- monoclinic SnSe5 (C2/m), (40-1) surface, top layer Se, then Se, Sn and Se, from the bulk band edges: r²SCAN+rVV10 electron affinity 5.65 eV
- orthorhombic MgGaF5 (C222_1), (001) surface, top layer a half layer of F, then F, from the bulk band edges: r²SCAN electron affinity 4.00 eV
- Sr2VO(AsO4)2 (Cc), (10-1) surface, ending in 2 O over 2 O and Sr2VOAs2, from the bulk band edges: HSE06 electron affinity 3.65 eV
- orthorhombic indium titanate (In2TiO5) (Pnma), (100) surface, top layer O, then In, O, O and InTi, from the bulk band edges: HSE06 electron affinity 4.29 eV
- triclinic barium pyrosulfate (BaS2O7) (P-1), (01-1) surface, top layer O, then S and 2 O, from the bulk band edges: r²SCAN electron affinity 2.88 eV
- tetragonal Zr2Pd2GaBi (I-42d), (001) surface, top layer a half layer of Pd, then Zr, from the bulk band edges: HSE06 electron affinity 3.70 eV
- LuNiO3 (P21/c), (010) surface, ending in 2 O over Lu, from the bulk band edges: HSE06 electron affinity 5.31 eV
- Zn2SiO4 (I-42m), (301) surface, ending in O (out of ZnO) over half a plane of O, Zn (out of ZnO) and Si, from the bulk band edges: HSE06 electron affinity 4.73 eV
- Ag2Ga2TeS3 (C2), (20-1) surface, ending in Ag over S, from the bulk band edges: r²SCAN electron affinity 4.26 eV
- ZnGa2O4 (Imma), (001) surface, ending in half a plane of Ga2O4 over Ga, from the bulk band edges: HSE06 electron affinity 6.13 eV
- half-Heusler HfPdSn, (100) surface, top layer a half layer of Pd, then HfSn, from the bulk band edges: HSE06 electron affinity 3.76 eV
- tetragonal ZnBeO2 (I-42d), (101) surface, top layer a half layer of O, then Zn, from the bulk band edges: HSE06 electron affinity 2.16 eV
- Y2BiGaS6 (P21/m), (100) surface, ending in Bi over half a plane of S and S, from the bulk band edges: r²SCAN+rVV10 electron affinity 2.02 eV
- Cs3B6H12Se4Br (P63mc), (11-20) surface, ending in 2 H over Cs, from the bulk band edges: HSE06 electron affinity 0.26 eV
- orthorhombic CoCl2·H2O (Pna2_1), (110) surface, top layer H, then H and O, from the bulk band edges: r²SCAN+U+rVV10 electron affinity 3.42 eV
- trigonal CaRu2O6 (P-31m), (10-11) surface, top layer a half layer of Ca, then O, from the bulk band edges: r²SCAN electron affinity 5.25 eV
- Ag2Cu2O3 (I41/amd), (101) surface, ending in O over Ag3Cu, from the bulk band edges: HSE06 electron affinity 3.41 eV
- Ca2FeN2 (C2/m), (001) surface, ending in Ca over N, from the bulk band edges: HSE06 electron affinity 1.50 eV
- orthorhombic Ba4P2O (Cmce), (010) surface, top layer Ba, then P, from the bulk band edges: r²SCAN+rVV10 electron affinity 1.98 eV
- monoclinic In2Ti2O7 (C2/m), (010) surface, top layer In, then 2 O, from the bulk band edges: r²SCAN electron affinity 3.52 eV
- MgZn3S4 (Pm), (010) surface, ending in MgZnS2 over Zn2S2, from the bulk band edges: HSE06 electron affinity 3.01 eV
- orthorhombic YWB4 (Pbam), (010) surface, top layer B, then B and Y, from the bulk band edges: HSE06 electron affinity 4.16 eV
- gamma-tellurium dioxide (P2_12_12_1), (010) surface, top layer Te, then O, from the bulk band edges: r²SCAN electron affinity 2.43 eV
- InGa3N4 (P-43m), (110) surface, ending in InGaN2 over N, from the bulk band edges: HSE06 electron affinity 3.73 eV